First-principles data

DD-RSH-CAM run on ordered AgGaSe₁.₅S₀.₅ (No. 5), N_Se, Wyckoff position 4c at (0.24, 0.24, 0.27) finished: transition level above valence band (0/-1) = 0.46 eV, transition level below conduction band (0/-1) = 1.65 eV
DFT-HSE06 run on wurtzite aluminum nitride, Li_Al-Y_Al complex (remark: the host may rearrange around Li_Al–Y_Al(+2); the host may rearrange around Li_Al–Y_Al(+1)) finished: transition level above valence band (+2/+1) = 0.07 eV, transition level below conduction band (+2/+1) = 5.53 eV
r2SCAN with HSE06 band edges run on monoclinic copper germanium sulfide (No. 9), Cu_Ge, growth conditions most conducive to defect formation (remark: further charges may be stable) finished: formation energy with Fermi level at valence band top (charge 0) = 1.82 eV, formation energy with Fermi level at valence band top (charge -1) = 2.06 eV, formation energy with Fermi level at valence band top (charge -2) = 2.63 eV, formation energy with Fermi level at valence band top (charge -3) = 4.25 eV
r2SCAN+rVV10 run on C₄H₅AgN₄O₃ (No. 4) finished: exfoliation energy = 51.3 meV/Å², exfoliation energy = 66 meV/atom, exfoliation energy without relaxing the layer = 65.1 meV/Å², layer step in vacuum level = 1.70 eV
DFT-r2SCAN run on DyZn₁₂ (No. 139), (100) face, top layer Zn, then Zn and 4 Zn and, on the other side, top layer DyZn₄, then Zn finished: mean surface energy = 1.17 J/m², mean tensile surface stress averaged over directions = 2.0 N/m
r2SCAN with HSE06 band edges run on Y₃CuGeSe₇ (No. 173), Sb_Ge finished: zero phonon line (hole capture at charge 0) = 1.16 eV, relaxation energy (hole capture at charge 0) = 0.30 eV, mean phonon energy (hole capture at charge 0) = 19 meV, lower bound on the Huang Rhys factor (hole capture at charge 0) = 15.9, classical barrier to nonradiative capture (hole capture at charge 0) = 0.62 eV, emission peak if radiative (hole capture at charge 0) = 0.86 eV
DFT-HSE06 run on MgSnN2 (Pna21), Co on Sn's site finished: transition level above valence band (+1/0) = 0.49 eV, transition level below conduction band (+1/0) = 1.78 eV, transition level above valence band (0/-1) = 1.25 eV, transition level below conduction band (0/-1) = 1.02 eV
r2SCAN+U run on fluorite-type cobalt(II) fluoride, (111) face, top layer F, then Co, from the bulk band edges finished: electron affinity = 3.05 eV
DFT-r2SCAN run on GaRuO₄ (No. 14), (10-1) face, top layer 2 O, then GaRu, from the bulk band edges finished: electron affinity = 6.86 eV
DFT-HSE06 run on (Ag₀.₆₃₃₅Cu₀.₃₆₆₅)₂ZnSnS₄ (No. 121), configurationally random alloy finished: theoretical gap bowing = 0.51 eV
DFT-r2SCAN run on La₄MgIr (No. 216), V_Mg×, Mg-rich regime finished: formation energy = 1.44 eV
DFT-r2SCAN run on Sr₃GeN₃ (No. 148), (10-11) face, top layer Sr, then N finished: outer atoms move out from slab middle (Sr) = -0.11 Å
DFT-r2SCAN run on cubic double perovskite barium yttrium tantalate, (110) face, top layer 2 O, then Ba₂YTaO₂, from the bulk band edges finished: electron affinity = 1.90 eV
DFT-r2SCAN run on BaCu(CO3)F2 (Pbcm), Ba and Cu on each other's sites, charge: 0 (remark: ends as another defect, in which an exchanged atom lies far from the site that it was given) finished: energy to exchange two nearby atoms = 4.06 eV
DFT-r2SCAN run on Sr₅Mo₂N₇ (No. 2) finished: formation energy = -1.11 eV per atom
DFT-r2SCAN run on Y₅PdAl₄ (No. 123), (100) face, top layer 5 Y, then PdAl₄ finished: work function = 3.37 eV
PBE0 run on ordered Hf₀.₅Zr₀.₅O₂ (No. 7), V_Zr-Hᵢ complex, ordered alloy phase (remark: the host may rearrange around v_Zr–H_i(0); the host may rearrange around v_Zr(-1); v_Zr can rearrange into a lower defect) finished: binding energy (positive if they attract) (v_Zr(-1) + H_i(+1) → v_Zr–H_i(0)) = 1.54 eV
DFT-r2SCAN run on ErB₂C₂ (No. 127), (001) face, top layer Er, then B₂C₂ and, on the other side, top layer B₂C₂, then Er finished: mean surface energy = 1.86 J/m², mean tensile surface stress averaged over directions = 1.6 N/m
DFT-r2SCAN run on TaW2Mo (Immm), (011) surface, ending in half a plane of Mo over W finished: tensile surface stress averaged over directions = 2.9 N/m
r2SCAN+rVV10 run on SrBi₂O₄ (No. 166), (0001) face, top layer BiO, then O finished: outer atoms move out from slab middle (Bi) = 0.00 Å, outer atoms move out from slab middle (O) = -0.02 Å
r2SCAN with HSE06 band edges run on Ti₂O(PO₄)₂ (No. 2), Ga_Ti, Wyckoff site 2i, x = 0.14, y = 0.38, z = 0.31 (remark: further charges may be stable) finished: zero phonon line (electron capture at charge 0) = 3.12 eV, relaxation energy (electron capture at charge 0) = 1.68 eV, mean phonon energy (electron capture at charge 0) = 66 meV, lower bound on the Huang Rhys factor (electron capture at charge 0) = 25.5, classical barrier to nonradiative capture (electron capture at charge 0) = 0.31 eV, emission peak if radiative (electron capture at charge 0) = 1.44 eV
r2SCAN+rVV10 run on SrZrAs2 (R-3m), (10-14) surface, ending in As over SrZr finished: outer atoms move out from slab middle (As) = 0.04 Å
DD-RSH-CAM run on ErPO4 (I41/amd), S on O's site (remark: further charges may be stable; 4f levels left out) finished: transition level above valence band (+4/+2) = 1.37 eV, transition level below conduction band (+4/+2) = 8.75 eV, transition level above valence band (+2/0) = 2.94 eV, transition level below conduction band (+2/0) = 7.17 eV, transition level above valence band (0/-2) = 7.84 eV, transition level below conduction band (0/-2) = 2.27 eV
DFT-HSE06 run on m-hafnium oxide, Nb_Hf-Fᵢ complex (remark: Nb_Hf–F_i can rearrange into a lower defect; F_i can rearrange into a lower defect) finished: binding energy (positive if they attract) (Nb_Hf(+1) + F_i(-1) → Nb_Hf–F_i(0)) = 0.31 eV, binding energy (positive if they attract) (Nb_Hf(0) + F_i(-1) → Nb_Hf–F_i(-1)) = 0.12 eV, binding energy (positive if they attract) (Nb_Hf(-1) + F_i(-1) → Nb_Hf–F_i(-2)) = -0.02 eV